Simulation summary

PET-OMat-S+D3(BJ) (machine-learned potential) run on InAl7As5Bi3 in R3m finished: minimum optical phonon frequency ω_min at the Γ point (imaginary modes negative) = 21.55 cm^-1
GGA-PBEsol run on vanadium disilicide (VSi₂) in Fddd, in the unit cell of TiSi₂ finished: minimum optical phonon frequency ω_min at the Γ point (imaginary modes negative) = 160.8 cm^-1
HSE run on SrCaMgSe₃ in C2/c finished: minimum optical phonon frequency ω_min at the Γ point (imaginary modes negative) = -72.58 cm^-1
r²SCAN+rVV10 run on Mo2SSeTe2 in R3m, -2.4% biaxial strain in the (0001) plane finished: minimum optical phonon frequency ω_min at the Γ point (imaginary modes negative) = 25.30 cm^-1
r²SCAN run on LaNbAl₄ in F4̄3m finished: minimum optical phonon frequency ω_min at the Γ point (imaginary modes negative) = 90.60 cm^-1
r²SCAN run on BaIn4Bi2 in C2/m finished: minimum optical phonon frequency ω_min at the Γ point (imaginary modes negative) = 27.81 cm^-1
r²SCAN run on ordered MgSe₀.₂₅Te₀.₇₅ in Pm finished: minimum optical phonon frequency ω_min at the Γ point (imaginary modes negative) = 43.12 cm^-1
GGA-PBEsol run on La2Ge2Se in R-3m, at 6 GPa finished: minimum optical phonon frequency ω_min at the Γ point (imaginary modes negative) = 110.8 cm^-1